Computed values

| compound | system | functional | computed band-gap energy [eV] |
|---|---|---|---|
| monoclinic Hf₀.₅Zr₀.₅O₂, space group P21/c | zero stress, one Hf₁₆Zr₁₆O₆₄ special quasirandom structure (SQS) | hybrid DFT (HSE06) | 5.43 |